We ran LAK on r²SCAN geometries on a Zn atom (with a share of the trapped electrons; neighbours O at 1.87 and 2.07 Å; H at 2.20 Å; nearest metal Ga at 2.32 Å; 1.87 Å from the defect) at an O vacancy holding one H (charge -1; as H on metal; the missing O was bonded to 1 Ga and 2 Zn; nearest metals Zn at 1.9 Å, Ga at 2.0 Å, Zn at 2.1 Å, Ga at 2.6 Å and Zn at 2.9 Å) in am-InGaZnO4 (remark: such values missed their lab check; a learned potential made the glass; metals trap two of the electrons, and in HSE06 such forms are almost never as stable as charge +1; includes a lasting rearrangement of the glass; the sign means little, as η is near 1) and found that its ⁶⁷Zn quadrupole coupling constant (C_Q) is -44.4 MHz and its asymmetry parameter of the nuclear quadrupole interaction is 0.98.